Calculated properties

crystal & space group & experimental value & method & result \\
\hline
MgP2 & Pna21 & - & r2SCAN & bulk over shear modulus 2.37; longitudinal sound speed 6.66 km/s; transverse sound speed 3.46 km/s; mean sound speed 3.88 km/s; Debye temperature 405 K; minimum lattice thermal conductivity 0.93 W/(m K) \\
Ag2GaAl3 & P63/mmc & - & r2SCAN & mean Bader basin volume (Ag) 20.4 Å³; mean Bader basin volume (Ga) 20.1 Å³; mean Bader basin volume (Al) 12.7 Å³ \\
La6SnSe3S2 & C2/m & - & r2SCAN+rVV10 & unscreened plasma energy of free electrons 3.20 eV; least unscreened plasma energy over polarisations 2.82 eV; lowest plasmon 11.74 eV; sunlight absorbed by an opaque piece 56 %; daylight through a 10 nm film 58 %; width of hyperbolic range 0.00 eV \\
Zn5Al3 & R-3m & - & r2SCAN & absorption of a small sphere in water (400 to 700 nm) 5.8 μm²/μm³; absorption of a small sphere in water (700 to 1350 nm) 0.82 μm²/μm³ \\
chalcopyrite ZnSiAs$_{2}$ & - & pressure slope of the gap 16 meV/GPa (300 K, absorption) & r2SCAN & gap slope with pressure -24.9 meV/GPa; calculated gap slope with log volume 1.92 eV; calculated least direct gap slope with log volume 1.92 eV; hydrostatic bulk modulus 77.1 GPa \\
Sn$_{4}$AsTe$_{7}$ & No. 164 & - & r2SCAN+rVV10 & colour CIELAB (L*) 81; colour CIELAB (a*) 2; colour CIELAB (b*) 1; colour CIELAB (C*) 2 \\
Al$_{10}$Cr$_{2}$Ca & No. 129 & - & r2SCAN & net moment 0.00 μB per atom \\
PaK$_{2}$Cl$_{6}$ & No. 12 & - & r2SCAN+rVV10 & calculated least direct gap 1.32 eV; calculated band gap with spin-orbit coupling 1.13 eV \\
MnNpSe4 & P2/m & - & r2SCAN+rVV10 & energy of formation -1.03 eV per atom \\
Y2RhZn16 & R3m & - & r2SCAN & width of hyperbolic range 0.00 eV; mean interband ε2 from 800 to 2500 nm 56 \\
Sn$_{2}$TeSe$_{6}$ & No. 12 & - & r2SCAN+rVV10 shifted to the HSE06 gap & refractive index at 589 nm (at 39° from c) 3.23; refractive index at 589 nm (along b) 3.39; refractive index at 589 nm (at 26° from a) 3.45 \\
CrMgO$_{4}$ & No. 12 & - & r2SCAN & mean Bader charge (Mg) 1.78 e; mean Bader charge (Cr) 2.23 e; mean Bader charge (O) -1.00 e \\
Mg$_{3}$LaGe$_{2}$ & No. 12 & - & r2SCAN & volume 22.5 Å³ per atom \\
UBi$_{2}$K$_{2}$S$_{6}$ & No. 12 & - & r2SCAN+rVV10 & hole mass (along a) 6.5 m_e; hole mass (normal to the ab plane) 38 m_e \\
AlAu$_{2}$Ag$_{5}$ & No. 55 & - & r2SCAN & reflectance (450 nm) 76 %; reflectance (550 nm) 80 %; reflectance (633 nm) 82 %; reflectance (650 nm) 82 % \\
Ni$_{2}$LaGe & No. 51 & - & r2SCAN & states at the Fermi level per eV per atom of its element (La 5d) 0.66; states at the Fermi level per eV per atom of its element (La 4f) 0.10; states at the Fermi level per eV per atom of its element (Ni 3d) 0.74; states at the Fermi level per eV per atom of its element (Ge 4s) 0.028; states at the Fermi level per eV per atom of its element (Ge 4p) 0.62 \\